DFT results

CsSbCl3 (space group Pm-3m), (210) surface | r²SCAN+rVV10 | work function 3.8 eV
vanadium molybdenum silicide (V₂MoSi) (space group P4₂/mmc, #131), (112) surface plane | r²SCAN | work function 4.0 eV
rock-salt TaC (space group Fm-3m), (100) surface | r²SCAN | work function 3.6 eV [experiment: TaC (Fm-3m): work function 3.8 eV]
intermetallic Cu₆Be₆Zn(001) surface (space group I4/mmm, #139) | r²SCAN | work function 4.2 eV
4H-BaRuO3 (space group P63/mmc), (11-22) surface | r²SCAN | work function 3.8 eV
scandium tungsten boride (ScWB₄) (space group Cmmm, #65), (221) surface plane | r²SCAN | work function 4.5 eV
eta-AuSn₄(111) surface (space group Ccce, #68) | r²SCAN | work function 4.2 eV
Ti3W (space group Fm-3m), (210) surface | r²SCAN | work function 3.8 eV
ZnSiAs₂(112̄0) surface (space group R3m, #160) | r²SCAN+rVV10 | work function 4.9 eV
magnesium palladium arsenide (MgPdAs) (space group I4/mmm, #139), (103) surface plane | r²SCAN | work function 4.1 eV
palladium silicide (Pd₅Si₃) (space group Amm2, #38), (100) surface plane | r²SCAN | work function 4.7 eV
intermetallic CaPd₅(303̄1) surface (space group P6/mmm, #191) | r²SCAN | work function 4.3 eV
silver selenide (AgSe) (space group R3̄m, #166), (112̄3) surface plane | r²SCAN | work function 5.1 eV
orthorhombic Mo₂C(110) surface | LDA | work function 4.1 eV [experiment: Mo2C (phase not stated): work function 4.74 eV]
scandium tantalum boride (ScTaB₄) (space group P6/mmm, #191), (0001) surface plane | r²SCAN | work function 3.4 eV
potassium copper antimonide (KCu₄Sb₂) (space group R3̄m, #166), (0001) surface plane | r²SCAN+rVV10 | work function 1.6 eV